Computed values

formula  space group  case  theory  remark  calculated electronic band gap [eV]
AlZnFe$_{2}$(1 0 0) slab  I$\bar{4}$m2, tetragonal  3.6 Å thick film  HSE06  -  0.00
HfAlC2  P4/mmm  (110) surface, 11.3 Å film  optB88-vdW  -  0.00
Cr$_{2}$Ti$_{2}$Li$_{2}$NaKSe$_{8}$  C2/m, monoclinic  -  HSE06  doubtful  1.12
AlAg$_{2}$(0 1 0) slab  P2$_{1}$/m, monoclinic  6.0 Å thick film  HISS  -  0.00